Simulation summary

G0W0@ωB97X-D3(BJ)//ωB97X-D3(BJ) gives gaseous WF4(OH) (name: tetrafluoro(hydroxo)tungsten) (remark: not checked against measurements) an ionization energy of occupied level 1, counted from the highest, degenerate levels grouped of 9.1 eV, an ionization energy of occupied level 2, counted from the highest, degenerate levels grouped of 14.0 eV, an ionization energy of occupied level 3, counted from the highest, degenerate levels grouped of 14.0 eV, an ionization energy of occupied level 4, counted from the highest, degenerate levels grouped of 14.3 eV, an ionization energy of occupied level 5, counted from the highest, degenerate levels grouped of 14.8 eV and an ionization energy of occupied level 6, counted from the highest, degenerate levels grouped of 15.0 eV. r²SCAN predicts that the Mo–H complex ($\mathrm{Mo_{W}}$–$\mathrm{H_{i}}$) in 2H-WSe$_{2}$ (2H polytype, at the measured lattice, charge +1, Cs symmetry, local vibrational mode: the highest of 3 found about its light atoms) has a harmonic frequency shift on replacing the defect's hydrogen with deuterium of -394.5 cm⁻¹ and a harmonic H/D frequency ratio with the defect's H replaced by D of 1.412.